Calculations on the (110) NNbZr surface (P4/nmm) (film thickness 9.3 Å) with HSE06 yield a theoretical band-gap energy of 0.00 eV. Calculations on the (010) Be2Te3Zn surface (Cc) (film thickness 6.1 Å) with HSE06 yield a theoretical band-gap energy of 2.17 eV. With HSE06, we obtain for the (110) PdRhY2 surface (Fm-3m) (film thickness 4.8 Å) a theoretical band-gap energy of 0.00 eV. Calculations on the (11-20) surface of Lu2O2Se (P-3m1) (5.6 Å film) with HSE12 yield a theoretical band-gap energy of 2.83 eV. With rev-vdW-DF2, we obtain for HfS4Zr (C2/m) a theoretical band-gap energy of 0.92 eV. With PBEsol, we obtain for the (10-10) AlGdNi surface (P-62m) (film thickness 17.7 Å) a theoretical band-gap energy of 0.00 eV. With HSE06, we obtain for the (10-10) CuInPd2Sc4 surface (R-3m) (film thickness 5.4 Å) a theoretical band-gap energy of 0.00 eV. With r2SCAN, we obtain for AlCo2Ni3TaTi (Pmm2) a theoretical band-gap energy of 0.00 eV. With HSE06, we obtain for the (100) Co3Pd2Pt surface (C2/m) (film thickness 5.5 Å) a theoretical band-gap energy of 0.00 eV. With HSE06+D3(BJ), we obtain for Se4Te2Zr3 (C2/m) a theoretical band-gap energy of 0.29 eV. With DD-RSH-CAM, we obtain for AlCsTe2 (C2/c) a theoretical band-gap energy of 3.36 eV. Calculations on a sheet of BaSeS (Cmcm) (3 layers) with rVV10 yield a theoretical band-gap energy of 0.84 eV. Calculations on Ge2Zn2Zr (Cmcm) with HSE06 yield a theoretical band-gap energy of 0.00 eV. With HSE06, we obtain for the (100) BrHK2O surface (P21/m) (film thickness 19.0 Å) a theoretical band-gap energy of 4.79 eV. Calculations on a freestanding sheet of InSbSeTe2 (R-3m) (layer number N = 1) with HSE06+D3 yield a theoretical band-gap energy of 1.01 eV. With HSE06, we obtain for the (110) surface of PdNiCu (I4mm) (3.7 Å film) a theoretical band-gap energy of 0.00 eV. With PBEsol, we obtain for AsIn4Sb3 (I-42m) a theoretical band-gap energy of 0.00 eV. Calculations on Ga2HfNi4Sb2Zr3 (C2) with HSE06 yield a theoretical band-gap energy of 0.71 eV. Calculations on the (100) Br5InTl4 surface (I4/m) (film thickness 15.5 Å) with HSE06 yield a theoretical band-gap energy of 2.73 eV. Calculations on the (10-10) surface of PbSnSSe (R-3m) (6.0 Å film) with rMS-RPBEl yield a theoretical band-gap energy of 0.82 eV. Calculations on a (100) thin film of Al8Cu (~8 Å thick ({110} of the parent cubic lattice)) with BEEF-vdW yield a theoretical band-gap energy of 0.00 eV. With HSE06+D3(BJ), we obtain for AlGaSe2 (Cm) a theoretical band-gap energy of 1.74 eV. Calculations on a freestanding sheet of Bi4SbScTe9 (Cm) (layer number N = 1) with rVV10 yield a theoretical band-gap energy of 0.98 eV. With HSE06, we obtain for the (010) Hg3S4Zn surface (Cm) (film thickness 4.0 Å) a theoretical band-gap energy of 2.38 eV.